formula, space group, system, method, remark, result
monoclinic SnSiO₄, #4, -, PBEsol+D3(BJ), -, electron band mass 0.59 m_0
hexagonal K₃Eu₂AuAs₂, #194, -, PBE+U, -, volume 34.1 Å³/atom
cubic SnSi₃C₄, #215, -2.4% uniaxial strain parallel to [111], HSE06@PBE, -, calculated smallest direct gap 2.418 eV
Ti4Cu5Ni, P4/mmm, -, PBE, -, enthalpy of formation -0.05 eV atom⁻¹
tetragonal Ba₂AlTaO₆, #123, "(100) plane strained biaxially by +2%, remaining dimensions unchanged", PBEsol, doubtful, reciprocal of the direction-averaged inverse hole effective mass 1.485 m_0
tetragonal TeSe, #123, -, PBEsol+SOC, -, DOS within ~0.2 eV of EF 0.541 states/eV per atom; mean Fermi speed 13.76 10⁵ m/s
Sr2AlTaO6, C2/m, +3% uniaxial strain along [010], PBE, -, calculated band gap Eg 3.58 eV
γ-Nb₄N₃, #139, -, PBEsol, -, enthalpy of formation -1.20 eV atom⁻¹
cubic BaLaNi₂S₆, #225, -, PBEsol, -, mass per unit volume 5.251 g cm⁻³; mean nearest-neighbour (NN) spacing 2.450 Å; length of lattice vector a 9.050 Å; average distance from the Ba site to its 12 nearest neighbors 3.200 Å
Ti3GeO8, P3m1, +2% biaxial strain in the (11-20) plane, PBE+U, -, electron band mass 1.43 m_0
monoclinic Ge₄S₂SeTe, #6, -, rev-vdW-DF2, -, reciprocal of the direction-averaged inverse hole effective mass 0.537 m_0
cubic SrZrO₃, #221, "(111) biaxial strain, ε = +3%", rigid-ion Morse (force field), -, energy difference ΔE with respect to the unstrained lattice 21.92 meV/atom; mean biaxial stress (tension positive) 7.963 GPa
orthorhombic Gd₂IrPdSi₂, #26, -, PBE+U, -, enthalpy of formation -0.94 eV atom⁻¹
cubic Y₄Bi₃Sb, #221, "+3% shear, axes [110] and [001]", PBE, -, calculated band gap Eg 0.00 eV
Hf₂TiSnS₈, -, "atomically thin sheet, +1% in-plane uniaxial strain perpendicular to the shortest lattice vector", HSEsol, "doubtful: the step to a band edge, which was taken from another method's bands, may not hold here", calculated band gap Eg 1.40 eV
rhombohedral CuSnSb₂, #160, -, PBEsol, -, volume 29.4 Å³/atom